compound & symmetry & case & theory & remark & result \\
\hline
NbSi2C3 & I-4m2 & - & PBEsol & doubtful & electronic DOS in a window of about ±0.4 eV centered on the Fermi energy 0.377 states/eV per atom \\
(11-20) K4BePAs surface & R3m & 5.7 Å film & PBE & - & calculated electronic band gap 0.52 eV \\
(110) Na2BrF surface & P4/mmm & 8.4 Å film & rSCAN & doubtful: it includes the strain energy of another functional's geometry & surface energy per unit area -0.01 J/m2 \\
PdSe2 & Pa-3 & (100) surface, 12.4 Å film & PET-OMat-S (machine-learned potential) & - & surface energy per unit area 0.20 J/m2 \\